First-principles data

GaAlP<sub>2</sub> [R3m], at a pressure of 1.5 GPa by r2SCAN -> volume 20.0 A^3/atom
Mg<sub>2</sub>CaBN<sub>3</sub> [P6<sub>3</sub>/mmc], -1.5% (0001) biaxial strain, out-of-plane dimension fixed by r2SCAN -> E(ε) − E(0) 4.222 meV atom⁻¹, mean in-plane normal stress in the tension-positive convention -3.270 GPa
BiNbO<sub>4</sub> [Cmc2<sub>1</sub>], (001) plane strained biaxially by -1% by r2SCAN+D3(BJ) -> mean electronic dielectric constant ε<sub>∞</sub> 5.875, orientationally averaged refractive index in the long-wavelength limit 2.424
CoPdB2 [Amm2] by rMS-RPBEl -> volume 9.0 A^3/atom
Na<sub>3</sub>TeF [Pm-3m], (001) plane strained biaxially by -0.8% by MACE-MPA-0 (machine-learned potential) -> volume 21.1 A^3/atom
Cd<sub>3</sub>Zn<sub>2</sub>Se<sub>2</sub>Te<sub>3</sub> [Imm2] by HLE16 -> hole effective mass (harmonic mean over directions) 0.407 m_e
Rb2Sc2F4Br3Cl [I4mm], -3% biaxial strain in the (001) plane by DD-RSH-CAM -> theoretical E<sub>g</sub> (direct) 7.794 eV
Ti6Au4InPb [I4/mmm] by PBEsol -> D(E) averaged from about 0.4 eV below to about 0.4 eV above E<sub>F</sub> 1.103 states/eV per atom, frequency of the highest optical mode at Γ in the computed cell 252.2 1/cm, ΔH<sub>mix</sub> relative to Ti<sub>3</sub>Au<sub>2</sub>In (P4/mmm) and Ti<sub>3</sub>Au<sub>2</sub>Pb (P4/mmm) -7.999 meV atom⁻¹